Calculated properties

When a sheet of WSeTe (two monolayers stacked with a 180° twist, tellurium above selenium) is calculated with rev-vdW-DF2 (remark: doubtful), the electron affinity is 4.7 eV.
We ran PBE+D3(BJ) on a sheet of SnS2 (bilayer, parallel stacking, S over Sn) and found that its electron affinity is 5.4 eV.
We ran hybrid DFT (HSE06) on a sheet of WSTe (two layers, turned 180°, S over W) (remark: doubtful) and found that its electron affinity is 2.9 eV.
When a sheet of BiSbSe2Te is calculated with HSEsol (remark: doubtful), the electron affinity is 4.7 eV.
We ran PBE+D3(BJ) on a sheet of SnO2 (two stacked monolayers, same orientation, oxygen above deeper-lying oxygen) and found that its electron affinity is 6.0 eV.
We ran PBE+D3(BJ) on a sheet of BiSbSe3 (two stacked monolayers, same orientation, selenium above deeper-lying selenium) (remark: doubtful) and found that its electron affinity is 5.0 eV.
When a sheet of MoSTe (two layers, parallel, S over Te) is calculated with hybrid DFT (HSE06) (remark: doubtful), the electron affinity is 3.1 eV.
When a sheet of GaS (bilayer, one layer rotated by 180°, S at the hollow site) is calculated with PBE+D3(BJ), the electron affinity is 3.9 eV.
We ran DFT (LDA) on a sheet of PtSSe (two monolayers stacked with a 180° twist, selenium above platinum) (remark: doubtful) and found that its electron affinity is 5.4 eV.
When a sheet of GeC is calculated with revTPSS, the electron affinity is 2.6 eV.
We ran PBE+D3(BJ) on a sheet of GeSSe (remark: doubtful) and found that its electron affinity is 5.9 eV.
When a sheet of ordered In0.5Ga0.5Se (bilayer, one layer rotated by 180°, Se at the hollow site) is calculated with r2SCAN+D3(BJ) (remark: doubtful), the electron affinity is 4.2 eV.
We ran DFT (LDA) on a sheet of SnBiSbTe4 (two monolayers stacked with a 180° twist, tellurium above tellurium) (remark: doubtful) and found that its electron affinity is 4.5 eV.
We ran optB88-vdW on a sheet of ZrSSe (two layers, parallel, S over Se) (remark: doubtful) and found that its electron affinity is 5.6 eV.
We ran hybrid DFT (HSE06) on a sheet of InSe and found that its electron affinity is 4.1 eV.
When a sheet of InS (two layers, turned 180°, S over S) is calculated with hybrid DFT (HSE06), the electron affinity is 4.2 eV.